{"compound": "orthorhombic Sr₂YH₇", "space_group": "No. 71", "method": "r²SCAN+rVV10", "mass per unit volume [g/cm3]": 3.51, "E_coh [eV/atom]": 3.12}
{"compound": "sodalite-type Cd₄Al₆O₁₂S", "method": "r²SCAN", "mass per unit volume [g/cm3]": 4.01, "ΔE vs. competing phases [meV atom⁻¹]": -7, "E_coh [eV/atom]": 5.30}
{"compound": "antiperovskite SrPt₃P", "method": "r²SCAN", "mass per unit volume [g/cm3]": 12.68, "ΔE vs. competing phases [meV atom⁻¹]": -23, "E_coh [eV/atom]": 5.38, "DOS(EF) [per eV per atom]": 0.44}
{"compound": "orthorhombic SrCa₃Pt", "space_group": "No. 65", "method": "r²SCAN", "mass per unit volume [g/cm3]": 3.79, "ΔE vs. competing phases [meV atom⁻¹]": 30, "E_coh [eV/atom]": 3.23, "DOS(EF) [per eV per atom]": 0.68}
{"compound": "cubic CaSiF₆", "space_group": "No. 225", "method": "r²SCAN", "mass per unit volume [g/cm3]": 2.48, "ΔE vs. competing phases [meV atom⁻¹]": -60, "E_coh [eV/atom]": 5.27, "expt.": "CaSiF6 (tetragonal): density = 2.662 g/cm³"}
{"compound": "ferroelectric Pb₅Al₃F₁₉", "method": "r²SCAN", "mass per unit volume [g/cm3]": 6.62, "ΔE vs. competing phases [meV atom⁻¹]": 2, "E_coh [eV/atom]": 4.70, "DOS(EF) [per eV per atom]": 0.00}
{"compound": "orthorhombic K₂NaBP₂", "space_group": "No. 72", "method": "vdW-DF3-opt2", "mass per unit volume [g/cm3]": 2.13, "ΔE vs. competing phases [meV atom⁻¹]": 169}
{"compound": "trigonal La₂GeF₂", "space_group": "No. 164", "method": "r²SCAN", "mass per unit volume [g/cm3]": 5.74, "ΔE vs. competing phases [meV atom⁻¹]": 72, "E_coh [eV/atom]": 5.48}
{"compound": "trigonal CaB₂O₃F₂", "space_group": "No. 157", "method": "r²SCAN", "mass per unit volume [g/cm3]": 3.32, "ΔE vs. competing phases [meV atom⁻¹]": 58, "E_coh [eV/atom]": 6.23}
{"compound": "cubic Sc₄GeAs₃", "space_group": "No. 221", "method": "r²SCAN", "mass per unit volume [g/cm3]": 4.80, "ΔE vs. competing phases [meV atom⁻¹]": 72, "E_coh [eV/atom]": 4.92, "DOS(EF) [per eV per atom]": 0.26}
{"compound": "orthorhombic KCaBe₄As₄", "space_group": "No. 65", "method": "r²SCAN", "mass per unit volume [g/cm3]": 3.80, "ΔE vs. competing phases [meV atom⁻¹]": 55, "E_coh [eV/atom]": 3.50, "DOS(EF) [per eV per atom]": 0.18}
{"compound": "Sr2HgO2Cl2", "space_group": "C2/m", "method": "r²SCAN", "mass per unit volume [g/cm3]": 5.13, "ΔE vs. competing phases [meV atom⁻¹]": -28}
{"compound": "cubic ScIr₃B", "space_group": "No. 221", "method": "r²SCAN", "mass per unit volume [g/cm3]": 15.05, "E_coh [eV/atom]": 7.02, "DOS(EF) [per eV per atom]": 0.417}
{"compound": "tetragonal Mg₂Zr", "space_group": "No. 129", "method": "r²SCAN", "mass per unit volume [g/cm3]": 3.44, "E_coh [eV/atom]": 3.05, "DOS(EF) [per eV per atom]": 0.529}
{"compound": "BiNbS2", "space_group": "R3m", "method": "GGA-PBEsol", "mass per unit volume [g/cm3]": 7.13, "DOS(EF) [per eV per atom]": 0.44}
{"compound": "tetragonal YAlTe", "space_group": "No. 129", "method": "r²SCAN+rVV10", "mass per unit volume [g/cm3]": 5.14, "ΔE vs. competing phases [meV atom⁻¹]": 288, "E_coh [eV/atom]": 4.39, "DOS(EF) [per eV per atom]": 0.45}